HfZrS$_{3}$Se (P3m1, no. 156), +1% uniaxial strain along [0001] by MACE-MPA-0+D3(BJ) (machine-learned potential) => lowest optical-branch frequency at the BZ center (negative for an imaginary mode) 22.11 1/cm
ZrPCl (P3m1, no. 156), +2.4% biaxial strain in the (0001) plane, other dimensions held by PET-OMAD-S+D3(BJ) (machine-learned potential) => lowest optical-branch frequency at the BZ center (negative for an imaginary mode) 136.3 1/cm
Pb$_{3}$Ti$_{2}$O$_{7}$ (I4/mmm, no. 139) by MACE-MPA-0 (machine-learned potential) => lowest optical-branch frequency at the BZ center (negative for an imaginary mode) -138.9 1/cm
SnPtSe$_{2}$S$_{2}$, two-dimensional (2D) nanosheet by MACE-MPA-0+D3(BJ) (machine-learned potential) => lowest optical-branch frequency at the BZ center (negative for an imaginary mode) 82.75 1/cm
Ge3Si (P3m1), -1.5% biaxial strain in the (0001) plane by GFN1-xTB (tight binding) => lowest optical-branch frequency at the BZ center (negative for an imaginary mode) 41.30 1/cm
Cu$_{2}$AlGaO$_{4}$ (P$\bar{3}$m1, no. 164) by DFT-LDA => lowest optical-branch frequency at the BZ center (negative for an imaginary mode) 67.19 1/cm
MnIrB$_{2}$P$_{2}$ (P1, no. 1) by PET-OMat-S (machine-learned potential) (remark: doubtful: this method may have relaxed the cell to another structure than the given one) => lowest optical-branch frequency at the BZ center (negative for an imaginary mode) 135.2 1/cm
InAlSb2 (P3m1), +1% uniaxial strain along [11-20] by DFT (PBEsol) => lowest optical-branch frequency at the BZ center (negative for an imaginary mode) 35.13 1/cm
cubic LaAlO$_{3}$ by DFT-LDA => lowest optical-branch frequency at the BZ center (negative for an imaginary mode) 162.2 1/cm
GaB$_{3}$N$_{2}$P$_{2}$ (Imm2, no. 44) by GFN1-xTB (tight binding) => lowest optical-branch frequency at the BZ center (negative for an imaginary mode) -66.63 1/cm
B$_{2}$NP (P3m1, no. 156), +2% biaxial strain in the (11-20) plane, other dimensions held by DFT (PBE) => lowest optical-branch frequency at the BZ center (negative for an imaginary mode) 281.4 1/cm
YAl3N4 (R-3m) by DFT (PBEsol) => lowest optical-branch frequency at the BZ center (negative for an imaginary mode) 115.4 1/cm
Na$_{6}$S$_{5}$O (P31m, no. 157) by DFT (PBEsol) => lowest optical-branch frequency at the BZ center (negative for an imaginary mode) 28.91 1/cm
GaP, +2% biaxial strain in the (110) plane, other dimensions held by PW91 => lowest optical-branch frequency at the BZ center (negative for an imaginary mode) 330.9 1/cm
Hf$_{3}$TiO$_{8}$ (P$\bar{4}$3m, no. 215) by DFT (PBEsol) => lowest optical-branch frequency at the BZ center (negative for an imaginary mode) 104.6 1/cm, mean clamped-ion dielectric constant 5.540, polarization-averaged long-wavelength refractive index 2.354, birefringence Δn (n$_{e}$ − n$_{o}$) 0.000
Fe$_{2}$CoPd$_{2}$Ni$_{3}$ (C2/m, no. 12) by SevenNet-0 (machine-learned potential) => lowest optical-branch frequency at the BZ center (negative for an imaginary mode) 38.14 1/cm
wurtzite ZnS, +1.6% uniaxial strain along [11-20] by DFT-LDA => lowest optical-branch frequency at the BZ center (negative for an imaginary mode) 61.60 1/cm
MgZn$_{4}$O$_{5}$ (R$\bar{3}$m, no. 166) by rigid-ion Morse (force field) => lowest optical-branch frequency at the BZ center (negative for an imaginary mode) 95.21 1/cm
RuCrCN (P$\bar{6}$m2, no. 187) by PET-OMat-S (machine-learned potential) => lowest optical-branch frequency at the BZ center (negative for an imaginary mode) -129.1 1/cm
SiGe (P3m1, no. 156), +2% biaxial strain in the (10-10) plane by rVV10 => lowest optical-branch frequency at the BZ center (negative for an imaginary mode) 64.51 1/cm
Cu$_{2}$CdSnS$_{4}$ (I$\bar{4}$2m, no. 121), on the lattice of Cu2CdSnSe4 by DFT (PBEsol) => lowest optical-branch frequency at the BZ center (negative for an imaginary mode) 59.98 1/cm
LiInCl4 (R-3m), at 2 GPa by PET-OMAD-S (machine-learned potential) => lowest optical-branch frequency at the BZ center (negative for an imaginary mode) -81.61 1/cm
BiSbSeTe2 (R3m), -0.75% biaxial strain in the (0001) plane by PBE+D3(BJ) => lowest optical-branch frequency at the BZ center (negative for an imaginary mode) 45.35 1/cm
ZrNbSi$_{2}$ (Pmc2$_{1}$, no. 26) by PET-OMat-S (machine-learned potential) => lowest optical-branch frequency at the BZ center (negative for an imaginary mode) 114.5 1/cm
InSc4N5 (I4/m) by PET-OMat-S (machine-learned potential) => lowest optical-branch frequency at the BZ center (negative for an imaginary mode) 165.8 1/cm
MoAl$_{2}$ (P4/mmm, no. 123), +1.5% biaxial strain in the (001) plane by DFT (PBEsol) => lowest optical-branch frequency at the BZ center (negative for an imaginary mode) 157.1 1/cm
Mg3Cd5S7Se (P3m1) by MACE-MPA-0 (machine-learned potential) => lowest optical-branch frequency at the BZ center (negative for an imaginary mode) 20.14 1/cm
InGa$_{2}$N$_{2}$As (P3m1, no. 156) by PET-OMat-S (machine-learned potential) => lowest optical-branch frequency at the BZ center (negative for an imaginary mode) 57.14 1/cm
NiRh2 (I4/mmm) by MACE-MPA-0 (machine-learned potential) => lowest optical-branch frequency at the BZ center (negative for an imaginary mode) 137.0 1/cm
CuAu-ordered Ga$_{2}$SbAs (P$\bar{4}$m2, no. 115), -1.6% biaxial strain in the (100) plane by PET-OMat-S (machine-learned potential) => lowest optical-branch frequency at the BZ center (negative for an imaginary mode) 61.52 1/cm
WMoS$_{2}$Se$_{2}$ (P$\bar{6}$m2, no. 187), +1% uniaxial strain along [1-100] by GFN1-xTB (tight binding) => lowest optical-branch frequency at the BZ center (negative for an imaginary mode) 19.97 1/cm
Al$_{2}$NP (P3m1, no. 156) by PET-OMat-S (machine-learned potential) => lowest optical-branch frequency at the BZ center (negative for an imaginary mode) 150.3 1/cm